When ScCoCa₃O₆ (space group R3̄c) is calculated with r2SCAN+U shifted to the HSE06 gap, the refractive index perpendicular to the c axis at 589 nm is 2.01 and the refractive index for 589 nm light polarised parallel to the c-axis is 2.13.
When PuNaKCl₆ (space group P3̄1c) is calculated with r2SCAN+rVV10 shifted to the HSE06 gap, the refractive index perpendicular to the c axis at 589 nm is 1.72 and the refractive index for 589 nm light polarised parallel to the c-axis is 1.69.
We ran r2SCAN shifted to the HSE06 gap on Bi₂LaO₄F (space group P4/mmm) and found that its refractive index perpendicular to the c axis at 589 nm is 2.27 and its refractive index for 589 nm light polarised parallel to the c-axis is 2.30.
We ran r2SCAN shifted to the HSE06 gap on PbFCl-type praseodymium oxide chloride (space group P4/nmm) and found that its refractive index perpendicular to the c axis at 589 nm is 2.03 and its refractive index for 589 nm light polarised parallel to the c-axis is 1.99.
When CaBi4Si3O13 (space group P63) is calculated with r2SCAN shifted to the HSE06 gap+SOC, the refractive index perpendicular to the c axis at 589 nm is 2.18 and the refractive index for 589 nm light polarised parallel to the c-axis is 2.13.
When C16H22STi (space group P-1) is calculated with r2SCAN+rVV10 shifted to the HSE06 gap, the index of refraction at 11° to the a-axis for a wavelength of 589 nm is 1.78, the refractive index at 589 nm in a direction 34° from the b axis is 1.85 and the principal refractive index at 589 nm (axis inclined 26° to c) is 1.98.
When Ag₂SiP₂ (space group I4̄2d) is calculated with r2SCAN shifted to the HSE06 gap, the refractive index perpendicular to the c axis at 589 nm is 4.24 and the refractive index for 589 nm light polarised parallel to the c-axis is 4.18.
We ran r2SCAN shifted to the HSE06 gap+SOC on BiCaS₂Cl (space group C2/m) and found that its principal refractive index at 589 nm (axis inclined 43° to c) is 2.42, its index of refraction at 41° to the a-axis for a wavelength of 589 nm is 2.78 and its refractive index along the b axis at 589 nm is 2.97.
We ran r2SCAN shifted to the HSE06 gap on PdPb₂O₆ (space group Pnnm) and found that its n_a(589 nm) is 2.67, its refractive index along the b axis at 589 nm is 2.89 and its refractive index for 589 nm light polarised parallel to the c-axis is 2.96.
We ran r2SCAN shifted to the HSE06 gap on AgPr₂LiO₂Se₂ (space group P4̄m2) and found that its refractive index perpendicular to the c axis at 589 nm is 2.58 and its refractive index for 589 nm light polarised parallel to the c-axis is 2.50.
We ran r2SCAN+rVV10 shifted to the HSE06 gap on PtTeBr2 (space group P-1) and found that its principal refractive index at 589 nm (axis inclined 32° to c) is 3.66, its refractive index at 589 nm in a direction 51° from the b axis is 4.50 and its index of refraction at 40° to the a-axis for a wavelength of 589 nm is 5.27.
When SnCrGeO₆ (space group P4₂nm) is calculated with r2SCAN+U shifted to the HSE06 gap, the refractive index perpendicular to the c axis at 589 nm is 2.60 and the refractive index for 589 nm light polarised parallel to the c-axis is 2.64.